amorphous SiO2 surface bearing 4.1 OH groups per nm², reaction [C5H12O2Si]H* + RuO4 → [C5H12O2Si]ORuO2(OH)* at a full inhibitor layer of trimethoxy(propyl)silane (bound by Si(nPr)(OMe)3 + H* → SiC5H13O2* + CH4O; 2.8 per nm²), 1.45 nm² cell, gas at 10 Pa | transition-state theory on r2SCAN+rVV10 (remark: not checked against measurements; an unconfirmed saddle; one patch of a glass that a learned potential made; the slab has a lower form; with estimated vibrations) | Arrhenius activation energy of the surface reaction starting from the adsorbed state at 250 °C 0.72 eV | log10 of the first-order pre-exponential factor for reaction of the adsorbed species in s⁻¹ at 250 °C 12.6 | log10 of the rate constant from the adsorbed state in s⁻¹ at 250 °C 5.7 | log10 of the backward rate constant (s⁻¹) at 250 °C -1.4 | log₁₀ of the forward reaction rate per surface site (s⁻¹) at 250 °C, back reaction ignored -2.9
the aqueous half-reaction [CrO2F4]²⁻ + 3 H⁺ + 3 e⁻ ⇌ [CrF4(OH)(H2O)]²⁻ | ωB97M-V/C-PCM//B3LYP-D4 with no outer waters (remark: the same calculation in ωB97M-V/SMD missed its lab check) | standard reduction potential vs. SHE 1.86 V